Cu2InAlO4 in Pmma, neutral O vacancy (next to 2 Al, 1 Cu and 1 In), 32-atom cell by HSE06 => calculated widest DOS gap near the Fermi level E$_F$ 2.543 eV, calculated HOMO-LUMO gap 2.543 eV
ScBiSe3 in R3m, Ti substituting for Sc, 25% Ti by r²SCAN+D3(BJ) => M$_{tot}$ per cell 1 μ_B, maximum local spin moment 0.863 μ_B
Hf5Co4Pd in P4/mmm, (101) surface, 9.2 Å film by r²SCAN+rVV10 => work function 4.0 eV
CoCu$_2$Al$_2$ in I4mm by HISS => total magnetic moment per atom 0.3 μB/atom
spinel Ni$_3$S$_4$, Fe at the Ni position (Fe$_\text{Ni}$) (4-fold site), 8.33% Fe by PBEsol => electronic DOS in a window of about ±0.4 eV centered on the Fermi energy 0.572 states/eV per atom
ZrTa2SiC4 in P3m1, (11-20) surface, 5.0 Å film by r²SCAN => conduction band minimum below the vacuum level 3.5 eV
(11$\bar{2}$0) Ti$_2$PdN surface in R$\bar{3}$m, 8.8 Å film by MACE-MPA-0 (machine-learned potential) => surface energy per unit area 1.9 J m-2
(001) B31 NiSi surface, 13.8 Å film by vdW-DF2 => electronic DOS in a window of about ±0.2 eV centered on the Fermi energy 0.424 states/eV per atom
Ge3Si2C in P3m1, (11-20) surface, 3.7 Å film by r²SCAN => conduction band minimum below the vacuum level 4.3 eV
MgZn$_4$Se$_4$Te in Imm2 by HSE06 => calculated E$_g$ 2.1 eV
Y5AuSe4 in I4/m by HSE06 (remark: doubtful: it includes the strain energy of another functional's geometry) => ΔE$_f$ -1.8 eV/atom
Mg$_2$AuAg, (110) thin film, about 9 Å thick, with Pd for the outermost Ag by TM (remark: doubtful) => electronic DOS in a window of about ±0.2 eV centered on the Fermi energy 0.399 states/eV per atom